Q: What does HSE06 + a hydrogenic model with r2SCAN's band mass give for Mg(Ga) in ordered Ga₀.₇₅Al₀.₂₅P in No. 215 (ordered phase of the alloy) (remark: not checked against measurements)?
A: The transition level above valence band (0/-1) is 0.08 eV and the transition level below conduction band (0/-1) is 2.21 eV.

Q: What does ωB97M-V/SMD//B3LYP-D4 give for the second intermediate in the aqueous cleavage of the Ge-O bond of Ge(OH)3-OSiH3 (a cluster model of SiGe's oxide) by HF (no further explicit waters, etchant at 1 mol/L, associative path; at this point: adduct)?
A: The Ge-O Wiberg bond order (bond to the leaving group) is 0.25, the intrinsic atomic orbital charge on the central Ge is 1.80 e, the intrinsic atomic orbital charge on the leaving O is -0.83 e and the Ge-F Wiberg bond order (new bond) is 0.56.

Q: What does HSE06 on r2SCAN geometries give for a Ga atom (bonded to 4 O; 3.86 Å from the defect) at an O vacancy (charge 0; the missing O was bonded to 2 Ga and 1 Zn; nearest metals Ga at 1.3 Å, Ga at 1.5 Å, Zn at 3.1 Å, Ga at 3.9 Å and In at 3.9 Å) in a-InGaZnO₄ at a low density of 5.24 g/cm³ (remark: such values missed their lab check; a learned potential made the glass)?
A: The quadrupole coupling C_Q of ⁷¹Ga is -8.1 MHz.

Task: estimate the DD-r2SCAN result for the Cu(Zn)–Al(Zn) complex in zincite (zinc oxide) (global-minimum configuration found for each charge state) (remark: not checked against measurements).
Answer: relaxation volume (charge 0) -2.0 Å³, slope of the formation energy with tensile biaxial strain in the (001) plane (charge 0) 25 meV/%, slope of the formation energy with tensile strain under uniaxial stress along [100] (charge 0, minimum over orientations) -1 meV/% and slope of the formation energy with tensile strain under uniaxial stress along [100] (charge 0, maximum over orientations) 12 meV/%

Q: What does LAK on r2SCAN geometries give for an In atom (bonded to 6 O; 2.64 Å from the defect) at interstitial H (charge +1; as a hydroxyl; nearest metals In at 2.5 Å, In at 2.6 Å, In at 2.7 Å, In at 2.8 Å and In at 3.0 Å) in a-In₂O₃ (remark: such values missed their lab check, which had only other elements; a learned potential made the glass)?
A: The quadrupole coupling C_Q of ¹¹⁵In is -153 MHz.

Q: What does GGA-PBEsol give for wurtzite-type AlN with boron substituted on 16.7% and lutetium on 16.7% of the cation sites (unstressed, one Al₃₂B₈Lu₈N₄₈ SQS, uniform polarity inversion across the flat-layer hexagonal state) (remark: not checked against measurements)?
A: The switching barrier is 237.5 meV per formula unit, the energy of the reversed state relative to the start, with the dopants left in place is -17.2 meV per formula unit and the spontaneous polarization (half the charge switched along c) is 122.4 μC/cm².

Q: What does HSE06 ΔSCF give for a Ge atom (bonded to 4 Si at 2.39 to 2.40 Å; 3.9 Å from the defect's centre; 0.7 Å into the Si0.5Ge0.5 from the interface) at a Si vacancy (charge 0; 3.5 Å into the Si0.5Ge0.5 from the interface) in a stack of pseudomorphic Si0.5Ge0.5 on Si(001) (remark: atoms' shifts narrowly missed their lab check; one small model of the interface)?
A: The core-level Ge 2p binding-energy shift (relative to the same atom without the defect) is -0.11 eV.

Task: estimate the HSE06 on r2SCAN geometries result for AlP (F-43m) with Be on 6.25% of the Al sites (1.5×10²¹ cm⁻³) (periodic array of neutral dopants, at the undoped r2SCAN lattice, no spin-orbit coupling) (remark: not checked against measurements).
Answer: Fermi level below the valence band edge 0.214 eV and Fermi level below the conduction band edge 2.458 eV

Task: estimate the HSE06 at r2SCAN's lattice result for the Cᵢ–Mg(C) complex in cubic diamond (carbon) (charge -2, C1 but nearly Cs symmetry, local vibrational mode: the highest of 2 found about its light atoms, mostly of atoms other than the defect's C) (remark: the defect has a further local mode, which wasn't calculated).
Answer: harmonic wavenumber 1646 cm-1

Task: estimate the DD-PBE0 on HSE06 geometries result for the Hᵢ–Sc(Hf) complex in ordered Hf₀.₅Zr₀.₅O₂ in No. 7 (polar orthorhombic phase, Hf and Zr in alternate (001) planes, charge +1, spin 1/2, about C1 symmetry, nucleus: Hf with 7 O at 2.02 to 2.26 Å, 2.26 Å from the atom with the most spin).
Answer: net spin on the atom (in its Voronoi cell) -0.012 electrons

Q: What does HSE06 on r2SCAN geometries give for an O atom (bonded to 1 In and 2 Ga at 1.91 to 2.15 Å) in amorphous In-Ga oxide (In:Ga = 1:2) (defect-free, quenched sample 5) (remark: such values missed their lab check; a learned potential made the glass)?
A: The quadrupole coupling C_Q of ¹⁷O is 3.49 MHz.

Task: estimate the r2SCAN+rVV10 on rev-vdW-DF2 geometries result for an ordered monolayer of the phosphonic acid C11H25O3P (R-PO(OH)2 → RPO3H* + ½ H2, R = undecyl) on bare RuAl(110) (3.19 molecules per nm², 2 per cell) (remark: not checked against measurements; r2SCAN+rVV10's magnetism here may be an artefact).
Answer: reaction energy per molecule (from the uncoated surface and the gas, negative if favourable) -2.89 eV and work function of the uncoated surface 4.81 eV

Q: What does ωB97M-V//ωB97X-D3(BJ) give for the addition OsO₄(g) + SiH₂Cl₂(g) → OsO₃(SiH₂ClO)Cl(g)?
A: The Eckart tunneling factor at the highest transition state (100 °C) is 1, the Eckart tunneling factor at the highest transition state (200 °C) is 1, the Eckart tunneling factor at the highest transition state (300 °C) is 1 and the Eckart tunneling factor at the highest transition state (400 °C) is 1.

Q: What does optB88-vdW//rev-vdW-DF2 give for the reaction COH* → OH* + C* on Al/Cu-terminated η2-CuAl(001) (axes b < c < a) (remark: the same calculation in rev-vdW-DF2 missed its lab check)?
A: The activation barrier from the adsorbed reactant is 0.07 eV.

Q: What does HISS + one-dimensional multiphonon theory with HSE06 coupling give for Cr on Ti's site in anatase TiO2 in I41/amd (net spin 2 μB at charge 0 and 3 μB at charge -1) (remark: the carrier changes its orbital on the way; other routes probably dominate; such values missed their lab check badly, and real capture can be far faster)?
A: The direct multiphonon capture cross-section at 300 K (electron capture at charge 0) is 1.4e-21 cm².

Task: estimate the HSE result for I(As) in ordered In₀.₂₅Al₀.₇₅As in No. 215 (ordered phase of the alloy) (remark: a further charge may be stable).
Answer: highest stable charge 2 e and lowest stable charge 0.00 e

Task: estimate the RPBE result for diffusion of Re along the Ru(0001)–TiN(111) coincidence boundary, TiN being Ti-terminated (near-coincidence 16:13 cell, rotated through 13.9°, TiN layer under 0.3% and 0.3% in-plane strain) (remark: the same calculation in r2SCAN missed its lab check; an idealized interface).
Answer: segregation energy from its most stable site in bulk Ru (negative if bound) -0.05 eV

Q: What does HSE06 on r2SCAN geometries give for an O atom (bonded to 3 In; 2.59 Å from the defect) at an O vacancy (charge +2; the missing O was bonded to 4 In; nearest metals In at 2.2 Å, In at 2.2 Å, In at 2.4 Å, In at 2.4 Å and In at 3.0 Å) in a-InZnO (In:Zn = 5:1) (remark: such values missed their lab check; a learned potential made the glass)?
A: The quadrupole coupling C_Q of ¹⁷O is 5.30 MHz.

Q: What does HSE06 on r2SCAN geometries give for an O atom (bonded to 2 In and 2 Ga; to 2 In and 1 Ga without the defect; 2.50 Å from the defect) at an O vacancy holding one H (charge -1; as H on metal; the missing O was bonded to 1 In, 1 Ga and 1 Zn; nearest metals In at 1.9 Å, Ga at 2.0 Å, Zn at 2.4 Å, In at 2.5 Å and Ga at 3.0 Å) in amorphous In-Ga-Zn-O (In:Ga:Zn = 3:2:1) (remark: such values missed their lab check; a learned potential made the glass; it may ionize in a larger cell; metals trap two of the electrons, and in HSE06 such forms are almost never as stable as charge +1; includes a lasting rearrangement of the glass)?
A: The quadrupole coupling C_Q of ¹⁷O is -1.88 MHz.

Q: What does transition-state theory on RPBE//r2SCAN+rVV10 give for the reaction H* + H* → H2(g) (recombinative desorption) at neighbouring atoms of two dimers in one row (Ge-H and Sn-H) on H-covered Ge(001)-2×1 (2.56 nm² cell) (remark: r2SCAN+rVV10 missed its lab check on barriers)?
A: The log10 of the rate constant of crossing the barrier in s⁻¹ (300 °C) is 3.8, the log10 of the rate constant of crossing the barrier in s⁻¹ (400 °C) is 5.2 and the log10 of the rate constant of crossing the barrier in s⁻¹ (500 °C) is 6.2.

Task: estimate the GGA-PBEsol result for monoclinic (P21/c) ZrO2 with La on 6.25% of the cation sites and Cl on 3.12% of the anion sites (stress-free, one quasi-random Zr30La2O62Cl2 cell) (remark: not checked against measurements).
Answer: shortest edge of the pseudocubic cell 5.168 Å, middle edge of the pseudocubic cell 5.290 Å and longest edge of the pseudocubic cell 5.302 Å

Task: estimate the r²SCAN result for an O atom (bonded to 2 Ga and 2 Zn; 3.87 Å from the defect) at an O vacancy holding two H (charge +2; as one H on metal and a hydroxyl; the missing O was bonded to 2 Ga and 1 Zn; nearest metals Ga at 1.7 Å, Ga at 1.9 Å, Zn at 2.3 Å, Zn at 2.7 Å and Ga at 3.4 Å) in a-GaZnO (Ga:Zn = 1:1) (remark: such values missed their lab check; a learned potential made the glass).
Answer: quadrupole coupling C_Q of ¹⁷O 2.72 MHz and field-gradient asymmetry η 0.44

Task: estimate the r2SCAN+rVV10 result for β-Si3N4(10-10) with 4.5 NH2 and 4.5 NH per nm², after replacing 4.5 NH2 per nm² by F (1.32 nm² cell) (remark: from a provisional projection).
Answer: mean ICOHP of the intact back bonds to N before the modification (surface Si bonded to 1 F of the added atoms) -8.15 eV and mean ICOHP of the intact back bonds to N after the modification (surface Si bonded to 1 F of the added atoms) -8.35 eV

Q: What does r²SCAN give for an ordered alloy with manganese at a site fraction x = 1/8 on the gallium sublattice of gallium arsenide in No. 216 (electrically neutral F4̄3m cell of Ga₇MnAs₈, tensile test along [111], fully relaxed apart from the imposed strain)?
A: The shortest Ga-As distance (among the unstrained crystal's neighbours, at the highest stress) is 2.45 Å, the longest Ga-As distance (among the unstrained crystal's neighbours, at the highest stress) is 2.89 Å, the shortest Mn-As distance (among the unstrained crystal's neighbours, at the highest stress) is 2.54 Å and the longest Mn-As distance (among the unstrained crystal's neighbours, at the highest stress) is 2.71 Å.